First-principles data

clean (110) facet of W, reaction HfCp(NMe2)3 → C11H22HfN3* + H* (by C-H scission; HfCp(NMe2)3 = (cyclopentadienyl)tris(dimethylamido)hafnium) at a full inhibitor layer of diethyl sulfide (bound by Et2S → C2H5S* + C2H5*; 2.7 per nm²), 1.48 nm² surface unit cell; r2SCAN+rVV10 (remark: the inhibitors move aside, over an unknown barrier); q_Bader of the reacting W atom at the transition state: 0.25 e; q_Bader of the reacting C atom at the transition state: 0.18 e; q_Bader of the reacting H atom at the transition state: -0.25 e